Computed values

With r2SCAN, we obtain for SrCaZnSi3 (Fmmm) an average Bader volume of Sr of 18.9 Å^3, an average Bader volume of Ca of 15.0 Å^3, an average Bader volume of Zn of 20.9 Å^3 and an average Bader volume of Si of 25.7 Å^3.
With r2SCAN+rVV10, we obtain for C22H27Cl2NSn (C2) a calculated minimum direct band gap with spin-orbit coupling of 4.47 eV.
Calculations on WFeLa3O6S3 (P6_3/m) with r2SCAN yield a largest magnetic moment from the spin density integrated over an atomic sphere of 3.61 μB, an average spin splitting in the highest 1 eV of occupied states of 0.008 eV and an average spin splitting within 1 eV above the conduction band minimum of 0.006 eV.
With HSE06, we obtain for Li2Cu2O(SO4)2 (P42) a maximum absolute site-projected moment within Cu spheres of 0.74 μB.